orthorhombic Cd5Hg2SeTe6 (Imm2, orthorhombic) was studied in optB88-vdW, where its cell volume per atom equals 35.8 A^3/atom. Within GFN1-xTB (tight binding), hexagonal MoNbSe4 (P-6m2, hexagonal) (ε_biax = +0.8% in the (0001) plane) is found to have a calculated energy band gap of 0.00 eV. cubic Cu3O4Zn (Pm-3m, cubic) was studied in DFT (PBE), where its ρ_calc equals 6.825 g/cm³, its ⟨dNN⟩ equals 2.135 Å, its length of lattice vector a equals 4.270 Å and its average of the 6 shortest interatomic distances from the Cu site equals 2.135 Å. AlB5P6 (Amm2) (at 0.5 GPa) was studied in PBE+D3(BJ), where its longest B bond length in the first coordination shell equals 1.939 Å and its ΔV/V0 equals -1.742 %.